Computed values

According to MACE-MPA-0 (machine-learned potential), MgCdZn2O4 (Amm2) has a vt (polycrystal) of 2.340 km s⁻¹ and a Debye temperature ΘD from the average sound velocity of 325.4 K.

According to DFT (r2SCAN), a neutral vacant Al site (next to 8 Al and 4 Ta) in Ta3Al5 (P4/mmm) (32-atom supercell) has a DOS near EF (about ±0.4 eV) of 0.350 states/eV per atom.

At the DFT-PBE level, As at the O position in zircon-type HfSiO4 (on 1 of 24 sublattice sites) shows a total magnetization of the cell of 1 μ_B and a largest local magnetic moment (spin contribution) of 0.233 μ_B.

At the DFT-PBE level, a neutral vacant Cd site (site 2 of 2) in PbCd2Zn3Se6 (Cm) (36-atom supercell) shows an average outward relaxation of the first-neighbor shell around the defect of -0.401 Å and a maximum host-atom displacement of 1.164 Å.

According to DFT-PBE, a neutral Ni-on-Co antisite defect in CoNiCu4 (R-3m) (24-atom supercell, elemental reference states) has an E_form of -0.70 eV.

According to PBE0@PBE, InYAl2N4(11-20) surface (P3m1) (film thickness 8.5 Å) has a calculated bandgap of 3.04 eV.

According to MS2, Mn at the vanadium position in Ti3V2Si3 (P63/mcm) (on 1 of 8 sublattice sites) has a DOS near EF (about ±0.4 eV) of 0.615 states/eV per atom.

At the DFT (r2SCAN) level, the (111) surface of Nb (Im-3m) (6.6 Å film) shows a DOS near EF (about ±0.2 eV) of 0.933 states/eV per atom.